First-principles data

formula	case	theory	remark	result
monoclinic zirconia	(V_O + V_O) complex, charge +1, spin 1/2, on the O site with 4 Zr at a mean 2.21 Å and the O site with 3 Zr at a mean 2.09 Å, about C1 symmetry, nucleus: Zr with 6 O at 2.03 to 2.26 Å, with the most spin	PBEsol on HSE06 geometries	hardly checked against measurements for such a metal; the orbital term is left out, and may be large; the isotropic part lacks core polarization	anisotropic component (A∥ − A_iso)/2 of the ⁹¹Zr hyperfine tensor -12.6 MHz
ligand substitution [Ga(H3SiO4)(H2O)5]²⁺ + H3SiO4⁻ ⇄ [Ga(H3SiO4)2(H2O)4]⁺ + H2O in aqueous medium	ligand, in any protonation state: silicate	LC-ωPBE-D3(BJ)/SMD//B3LYP-D4 with no outer waters	the same calculation in ωB97M-V/SMD missed its lab check; the method's mean absolute error on like measurements is 8.8 log units	base-10 logarithm of the binding constant K at 25 °C 17.0
α-AlF3(01-12) with a single AlF3 ad-unit	reaction Al* + 3 F* + 3 Sn(acac)2(g) → Al(acac)3(g) + 3 SnF(acac)(g) at the added Al atom (originally bonded to 5 F), A = 1.92 nm² per surface cell	ωB97M-V//r²SCAN+rVV10	r2SCAN+rVV10 missed its lab check on which materials etch	overall reaction energy, normalized per atom removed 1.53 eV
the aqueous cleavage of the Ge-Si bond of GeH(GeH3)2-SiH3 (a cluster model of SiGe) by HF2⁻	3 further explicit waters, etchant at 1 mol/L, direct path with no adduct	LC-ωPBE-D3(BJ)/SMD//B3LYP-D4	this method missed its lab check; ωB97M-V's barriers for Ge and SiGe are far above those from measured etch rates	Gibbs free energy barrier at 25 °C (largest rise from the reactants or any preceding minimum) 194.8 kJ/mol; log₁₀(k_TST/s⁻¹) per bond (25 °C, [etchant] = 1 M) -21.3
gaseous GeH(CF3)	name: hydrido(trifluoromethyl)germanium	binary-encounter-Bethe (BEB) theory on Hartree-Fock orbitals with an ωB97M-V threshold	not checked against measurements	electron-impact TICS at 70 eV 7.49 Å²; electron-impact TICS at 100 eV 7.67 Å²; electron-impact TICS at 200 eV 6.62 Å²; electron-impact TICS at 500 eV 4.20 Å²; electron-impact TICS at 1000 eV 2.63 Å²
amorphous SiBCN with 8% H (modelled as Si28B24N54C8H10)	reaction B-C + NH3 → B-NH2 + H-C of one molecule with one B-C bond, at one 1.62 Å bond picked as typical, with the attacked B bonded to 2 N and 1 C, and the leaving C to 3 B and 1 Si at angles of 104°, 113° and 133° to the bond	rev-vdW-DF2 on r²SCAN+rVV10 geometries	barely checked against measurements; the glass is a bond-switching model; other bonds change too; this glass's gap and easiest reactions may be those of defects; probably about 0.2 eV too low, to judge by coupled cluster on molecules; includes the molecule's move from another atom, where it may react more easily	barrier height from the molecule's lowest-energy configuration adjacent to the bond 2.88 eV
methylated a-SiO2 representing SiOCH, with surface densities of 2.8 nm⁻² for Si-CH3 and 1.4 nm⁻² for OH	Si2H6 adsorbed, slab cell with a surface area of 1.45 nm²	transition-state theory on ωB97M-V//r²SCAN+rVV10	not checked against measurements; one patch of a glass that a learned potential made; the slab may have a lower form	Arrhenius activation energy of molecular desorption at 250 °C 0.36 eV; common logarithm of k_des in s⁻¹ for the molecularly adsorbed species leaving intact at 150 °C 10.9; common logarithm of k_des in s⁻¹ for the molecularly adsorbed species leaving intact at 250 °C 11.7; common logarithm of k_des in s⁻¹ for the molecularly adsorbed species leaving intact at 350 °C 12.3; common logarithm of k_des in s⁻¹ for the molecularly adsorbed species leaving intact at 450 °C 12.6
the Σ3 (111)[1-10] symmetric tilt grain boundary in rock-salt ZrN	-	RPBE	not checked against measurements	work of separation, W_sep 4.73 J m-2
gaseous TiH⁻	triplet, anion of: titanium monohydride	B2GP-PLYP-D3(BJ)//ωB97X-D3(BJ)	the singlet is spin-contaminated, so the true gap is probably about twice this	Eel(S = 0) − Eel(S = 1) 0.54 eV
Mo_n (n = 5) on a fluorinated α-Al2O3(0001) slab with 15.3 bridging F per nm²	most stable configuration found, no reaction with the surface	rev-vdW-DF2	the same calculation in r2SCAN+rVV10 missed its lab check; rests on an intact structure that is metastable against reacting with the surface	energy gain per atom on clustering of isolated adatoms (positive if clustering is favorable) 3.17 eV; ΔE for detaching one adatom to infinite separation on the surface 4.58 eV; energy per metal atom referenced to the bulk phase of the metal 3.44 eV; cluster binding energy per atom with respect to atoms in vacuum (> 0 if bound) 3.32 eV; energy to split into supported clusters of 3 and 2 atoms 4.49 eV
oxygen vacancy in amorphous In–Ga–Zn–O (In:Ga:Zn = 1:1:4)	averaged over sites, EF = CBM, ½O2 reference	DFT-r2SCAN	a learned potential made the glass; not checked against measurements	charged-state formation energy (q = +2) 3.21 eV
pair of neutral K and Hg atoms in vacuum	lowest state identified, spin-unrestricted SCF	scalar-relativistic Hartree-Fock	unlike r2SCAN's	difference between the numbers of majority- and minority-spin electrons at 0.45 Å 3